Q: What does PBEsol ΔSCF on r2SCAN geometries give for a Hf atom (bonded to 6 O at 2.01 to 2.31 Å and 1 F at 2.08 Å; bonded to the added F; 2.7 Å into the orthorhombic Hf0.5Zr0.5O2 from the electrode's outer plane that the polarization points towards) at F on O's site (3.8 Å into the orthorhombic Hf0.5Zr0.5O2 from the electrode's outer plane that the polarization points towards) in a stack of orthorhombic Hf0.5Zr0.5O2 thin film between (111)-oriented TiN electrodes, with 5.6 additional oxygen atoms per square nanometer (remark: atoms' shifts narrowly missed their lab check; one small model of the interface; the oxide has a head-to-head domain wall; a final state screened by an electron from the metal, up to 1 eV under the poorly screened one; the oxide's binding energies are probably too high)?
A: The ΔBE (Hf 4f, Fermi-referenced solid minus vacuum-referenced HfF4 gas) is -8.18 eV.

Q: What does PBEsol ΔSCF on r2SCAN geometries give for a Hf atom (bonded to 1 H at 1.97 Å and 5 O at 1.99 to 2.26 Å; bonded to the added H; 3.2 Å into the monoclinic HfO2(001) from the electrode's outer plane) at interstitial H (1.8 Å into the monoclinic HfO2(001) from the electrode's outer plane) in a stack of TaN(001)/monoclinic HfO2(001)/TaN(001) (remark: atoms' shifts narrowly missed their lab check; one small model of the interface; the stack has a lower, rebuilt form; a final state screened by an electron from the metal, up to 1 eV under the poorly screened one; the oxide's binding energies are probably too high)?
A: The ΔBE (Hf 4f, Fermi-referenced solid minus vacuum-referenced HfF4 gas) is -8.05 eV.